Calculated properties

WMoPt2 in P4/mmm; rMS-RPBEl; DOS within ~0.2 eV of EF 0.753 states/eV per atom; average vF 4.500 10⁵ m/s